First-principles data

Compound; Symmetry; Case; Method; Remark; Result
beta-Si3N4; No. 176; Cd dopant on a Si site, charge -1, spin 1/2, about Cs symmetry, nucleus: Cd with 4 N at 2.04 to 2.14 Å, part of the defect, 2.14 Å from the atom with the most spin; PBEsol on HSE06 geometries; the isotropic part lacks core polarization; "Fermi contact coupling constant of ¹¹¹Cd 58.0 MHz; ¹¹¹Cd dipolar hyperfine constant A_dip (A∥ = A_iso + 2A_dip) 6.33 MHz"
a-In–Ga–Zn–O with cation ratio In:Ga:Zn = 1:3:6; -; "O atom (bonded to 4 Zn; 3.08 Å from the defect) at interstitial H (charge -1; as a hydroxyl; nearest metals Zn at 2.4 Å, Ga at 2.4 Å, Zn at 2.5 Å, Zn at 2.6 Å and Ga at 2.6 Å)"; HSE06 on r²SCAN geometries; "such values missed their lab check; a learned potential made the glass; metals trap two of the electrons, and in HSE06 such forms are almost never as stable as charge +1; includes a lasting rearrangement of the glass"; ¹⁷O QCC (C_Q) 4.03 MHz
hydroxylated monoclinic HfO2(-111), with 2.3 terminal OH and 2.3 bridging OH per nm²; -; "C atom (in C3NiO3; bonded to O and Ni; one of 2 alike) of the adsorbed product of the step Ni(CO)4 → Ni(CO)3* + CO, coverage 0.76 per nm²"; r²SCAN+rVV10; the product may have lower forms; "carbon–oxygen bond length 1.14 Å; carbon–nickel bond length 1.79 Å; height above the topmost non-hydrogen atom of the adsorbate-free surface 1.5 Å"
loss of one F atom from adsorbed MoF6 to the Mo(110) surface, leaving MoF5* and F*, at an oxygen precoverage of 10.7 atoms per nm²; -; surface cell area 1.12 nm²; harmonic transition-state theory on r²SCAN+rVV10//rev-vdW-DF2; "the same calculation in rev-vdW-DF2 missed its lab check on clean surfaces' barriers; the layer has a lower arrangement that the search missed; the layer rearranges into a higher form than its reference, and a lower one may exist; any barrier to entering the layer is left out"; log10 of the reactive sticking coefficient at 300 °C, neglecting site blocking by the layer 0.0